TaInO3 in R-3 was studied in r2SCAN, where its bulk modulus equals 33 GPa. Within r²SCAN+U, Fe2SrO4 in Pnma is found to have a bulk modulus of 170 GPa. AlFe2Ge2 in P-4c2 was studied in r2SCAN, where its net moment equals 0.08 μB per atom. Within r2SCAN, VTaSb4 in Cm is found to have an energy of formation of -0.13 eV per atom. When AlAs (zincblende, F-43m) is measured, the smallest direct gap is 3.14 eV (300 K, transmission). wurtzite AlAs in P63mc was studied in HSE06, where its calculated least direct gap equals 2.55 eV. Nb3Ag4Sr2O10 in Cmmm was studied in r²SCAN+rVV10, where its least plasma energy over polarisations equals 0.14 eV, its ratio of the second-greatest to the greatest of the three principal plasma energies equals 0.85, its share of sunlight that a flat surface absorbs equals 68 %, its transmittance of daylight through a film 10 nm thick equals 85 %, its plasmonic quality −ε1/ε2 at 633 nm equals 0.00 and its reflectance at 633 nm equals 15 %. Pr2GeO5 in P21/c (temperature: 300) was studied in Boltzmann equation in PET-OMat, on a structure that the potential relaxed and DFT didn't, where its share of the lattice thermal conductivity that is tunnelling between modes at 300 K by the Boltzmann equation in a learned potential equals 31.85 %, its share of the heat-carrying phonons' scattering that is by four-phonon collisions at 300 K by the Boltzmann equation in a learned potential equals 12.5 %, its free path beyond which half of the heat is carried at 300 K by the Boltzmann equation in a learned potential equals 6.3 nm, its lattice thermal conductivity along a at 300 K by the Boltzmann equation in a learned potential equals 1.28 W/(m K), its lattice thermal conductivity along b at 300 K by the Boltzmann equation in a learned potential equals 1.64 W/(m K) and its lattice thermal conductivity along c at 300 K by the Boltzmann equation in a learned potential equals 1.64 W/(m K). Within r2SCAN, Fe5O8 in R-3m is found to have an energy of formation of -1.55 eV per atom. As2Cl5 in P-1 was studied in HSE06, where its calculated least direct gap equals 2.68 eV. Within r2SCAN, the (113) surface of LiCuAl4 in P4/mmm is found to have a work function of 3.94 eV. Within self-consistent phonons (a learned potential corrected by r²SCAN, on DFT's structure as the potential relaxed it when warm), Zn2Ni4CoSi8 in I-4m2 (temperature: 300) is found to have a lowest static frequency in the superlattice at 300 K by SCPH in a potential corrected to r2SCAN of 42 cm⁻¹, a static frequency of the softest mode that doubles the cell at 300 K by SCPH in a potential corrected to r2SCAN of 42 cm⁻¹, a static frequency of the lowest optical mode at Γ at 300 K by SCPH in a potential corrected to r2SCAN of 79 cm⁻¹, an anharmonicity σ, with zero-point motion, at 300 K by SCPH in a potential corrected to r2SCAN of 0.20, a volume at 300 K by SCPH in a potential corrected to r2SCAN of 13.24 Å³ per atom and a vibrational free energy at 300 K by SCPH in a potential corrected to r2SCAN of 15.6 meV per atom. Within PBEsol, Tc2CrC2(20-21) in P63/mmc (spin-unpolarized) is found to have a work function of 4.91 eV. Within r2SCAN, ZnSi2O5 in Pnnm is found to have a net moment of 0.00 μB per atom. VSiO3 in R-3 (temperature: 600) was studied in Boltzmann equation in the hybrid HSE06 (remark: without scattering by spins), where its mean lattice thermal conductivity in HSE06 at 600 K equals 13.7 W/(m K), its lattice thermal conductivity in its worst direction at 600 K by the Boltzmann equation in HSE06 equals 12.94 W/(m K) and its ratio of the best direction's lattice thermal conductivity to the worst's at 600 K by the Boltzmann equation in HSE06 equals 1.09. InZn2MgO4 in I-42m was studied in r2SCAN, where its volume equals 13.1 Å³ per atom. Within r2SCAN, Pd6Ba5 in Cmmm is found to have a volume of 29.3 Å³ per atom.